DFT results

| compound | space group | system | theory | remark | result |
|---|---|---|---|---|---|
| monoclinic Lu4Co2Sn5 | C2/m | - | SCAN+rVV10 | doubtful: it includes the strain energy of another functional's geometry | heat of formation -0.6 eV/atom |
| Ba2Bi2O2Te3 | C2/m | (010) surface, 8.7 Å film | DFT (PBEsol) | - | surface energy γ 0.5 J m⁻² |
| tetragonal Y2PdPtGa4Al8 | I4/mmm | - | DFT (PBEsol) | - | calculated E_gap 0.0 eV |
| TiBr2I | Ama2 | neutral Ti vacancy, 32-atom cell, from the pure elements | optB88-vdW | doubtful: it includes the strain energy of another functional's geometry | formation enthalpy 2.1 eV |
| tetragonal ordered W0.5Mo0.5Pd2(1 1 0) | P4/mmm | 7.7 Å thick layer | EAM (force field) | - | surface energy γ 1.8 J m⁻² |
| rhombohedral CdSbO3 | R3 | - | SevenNet-l3i5 (machine-learned potential) | - | single-crystal elastic constant C44 27.45 GPa; highest Γ-point phonon frequency of the simulation cell 624.6 cm^-1; Hill-averaged Poisson ratio 0.366 |
| tetragonal CeTeF | P4/nmm | - | MS-B86bl | - | average volume per atom 23 Å^3/atom |
| cubic cadmium polonide (CdPo) | F-43m | (1 1 0) face, 11.8 Å thick layer | N12-SX | - | calculated E_gap 1.2 eV |
| tetragonal Rh4PtGa5 | P4/mmm | - | HISS | - | calculated E_gap 0.0 eV |
| hexagonal Bi2Si3O9 | P63/m | tungsten at the silicon position, substituted fraction x = 1/6 | hybrid DFT (HSE06) | - | calculated widest DOS gap near the Fermi level E_F 2.757 eV; calculated E_LUMO − E_HOMO 2.147 eV; total spin moment m_s of the cell 2 Bohr magnetons |
| orthorhombic SrAuSn2(0 0 1) | Cmcm | 9.3 Å thick layer | BLYP | - | density of states N(E) averaged over approximately E_F ± 0.2 eV 0.495 states/eV per atom |
| orthorhombic MgHg2S3 | Cmc21 | - | r²SCAN+rVV10+SOC | - | reciprocal of the direction-averaged inverse hole effective mass 0.418 m_0 |
| SrPdZnSn2 | - | (100) film, about 9 Å thick (on the ordered crystal's own axes), with Pt for the outermost Pd | DFT (r2SCAN) | doubtful | density of states N(E) averaged over approximately E_F ± 0.2 eV 0.524 states/eV per atom |
| MgZn2Te3 | I-4m2 | (100) surface, 6.5 Å film | MS0 | doubtful: it includes the strain energy of another functional's geometry | surface energy γ 0.3 J m⁻² |
| rhombohedral manganese (Mn) | R-3m | (0001) face, 9.9 Å thick layer | PET-OMat-S (machine-learned potential) | - | surface energy γ 2.6 J m⁻² |
| rhombohedral Cd4Zn3Se2Te5 | R3m | neutral cadmium-site vacancy (next to 4 Te), supercell size: 42 atoms | PBEsol+D3(BJ) | doubtful | total spin moment m_s of the cell 0.182 Bohr magnetons; maximum spin magnetic moment on a single atom 0.046 Bohr magnetons |
| orthorhombic manganese(II) fluoride (MnF2) | Pbcn | neutral manganese-site vacancy, supercell of 24 atoms, under fluorine-rich conditions | DFT (PBEsol) | - | formation enthalpy -5.2 eV |
| rhombohedral GaB4P5 | R3m | - | GFN1-xTB (tight binding) | - | density of states N(E) averaged over approximately E_F ± 0.4 eV 0.018 states/eV per atom |
| orthorhombic Cu2SiSe3(1 0 0) | Imm2 | 11.7 Å thick layer | HISS | - | calculated E_gap 1.3 eV |
| rhombohedral MgCo4Ga3(11-20) | R-3m | 10.1 Å thick layer | DFT (PBEsol) | - | density of states N(E) averaged over approximately E_F ± 0.2 eV 0.899 states/eV per atom |
| monoclinic ordered GeSb2S1.5Te2.5 | Cm | copper at the germanium position (site 2 of 2), substituted fraction x = 1/6 | rVV10 | - | substitution energy E_sub 0.8 eV |
| orthorhombic ordered In0.2Ga0.8As0.2Sb0.8 | Imm2 | - | PET-MAD-S 1.6 (machine-learned potential) | - | Θ_D (elastic) 249.3 K |
| MgFe6Ge4 | - | thin (0001)-oriented layer, around 13 Å in thickness, indices relative to the ordered structure's axes, outermost Ge exchanged for Si | hybrid DFT (HSE06) | doubtful | work function Φ 5.0 eV |
| monoclinic ordered HfS1.5Se0.5 | P21/m | two-dimensional (2D) nanosheet, 2-layer | HSE06+D3 | - | conduction band minimum below the vacuum level 4.9 eV |